Calculated properties

Cr8Rh (space group I4/mmm), gap: HSE06 by an index that was given by hand (remark: with an index that was given by hand) => mask's difference in best focus between two pitches 12.0 nm, thickness for an optical density of 3 at 193 nm 54 nm, contrast of the mask's dense lines 93.0 %, film's refractive index n at 193 nm 1.15, film's extinction coefficient k at 193 nm 2.08
double perovskite Ca2FeOsO6, gap: HSE06 by an index that was given by hand (remark: with an index that was given by hand) => mask's difference in best focus between two pitches 19.1 nm, thickness for an optical density of 3 at 193 nm 108 nm, contrast of the mask's dense lines 100 %, film's refractive index n at 193 nm 4.20
K2NiF4-type Sr2TiO4, gap: HSE06 by Meep, on r2SCAN with the gap of HSE06 => mask's difference in best focus between two pitches 14.4 nm, contrast of the mask's dense lines 100 %
MnP-type MoAs (space group No. 62), gap: HSE06 by Meep, on r2SCAN => mask's difference in best focus between two pitches 6.0 nm, contrast of the mask's dense lines 93.5 %
Co2Ni3 (space group No. 139), gap: HSE06 by Meep, on PBEsol => mask's difference in best focus between two pitches 10.2 nm, contrast of the mask's dense lines 93.3 %
Ba6Rh2Ag (space group No. 12), gap: HSE06 by Meep, on r2SCAN+rVV10 => mask's difference in best focus between two pitches 10.7 nm, contrast of the mask's dense lines 96.5 %
C49 TiSi2 (space group Cmcm), gap: HSE06 by an index that was given by hand (remark: with an index that was given by hand) => mask's difference in best focus between two pitches 7.6 nm, thickness for an optical density of 3 at 193 nm 38 nm, contrast of the mask's dense lines 92.6 %, film's refractive index n at 193 nm 1.87, film's extinction coefficient k at 193 nm 2.80
In5Te6 (space group No. 12), gap: HSE06 by Meep, on r2SCAN+rVV10 => mask's difference in best focus between two pitches 9.6 nm, contrast of the mask's dense lines 95.1 %
ThPd4 (space group No. 74), gap: HSE06 by Meep, on r2SCAN => mask's difference in best focus between two pitches 11.2 nm, contrast of the mask's dense lines 91.8 %
GdIrGe2 (space group Immm), gap: HSE06 by an index that was given by hand (remark: with an index that was given by hand) => mask's difference in best focus between two pitches 12.5 nm, thickness for an optical density of 3 at 193 nm 57 nm, contrast of the mask's dense lines 93.4 %, film's refractive index n at 193 nm 1.10, film's extinction coefficient k at 193 nm 1.95
YPtBi (space group F-43m), gap: HSE06 by Meep, on r2SCAN => mask's difference in best focus between two pitches 8.4 nm, contrast of the mask's dense lines 92.8 %
rock-salt ScBi, gap: HSE06 by Meep, on r2SCAN => mask's difference in best focus between two pitches 10.0 nm, contrast of the mask's dense lines 93.5 %
AlV3O9 (space group C2/c), gap: HSE06 by Meep, on r2SCAN+rVV10 with the gap of HSE06 => mask's difference in best focus between two pitches 6.7 nm, contrast of the mask's dense lines 99.7 %
YZrN2 (space group No. 166), gap: HSE06 by an index that was given by hand (remark: with an index that was given by hand) => mask's difference in best focus between two pitches 10.4 nm, thickness for an optical density of 3 at 193 nm 77 nm, contrast of the mask's dense lines 99.8 %, film's refractive index n at 193 nm 4.10, film's extinction coefficient k at 193 nm 1.25
TiW2Si6 (space group No. 21), gap: HSE06 by Meep, on r2SCAN => mask's difference in best focus between two pitches 6.7 nm, contrast of the mask's dense lines 91.3 %
ZnRuO4 (space group No. 13), gap: HSE06 by an index that was given by hand (remark: with an index that was given by hand) => mask's difference in best focus between two pitches 8.8 nm, thickness for an optical density of 3 at 193 nm 117 nm, contrast of the mask's dense lines 100 %, film's refractive index n at 193 nm 1.82, film's extinction coefficient k at 193 nm 0.91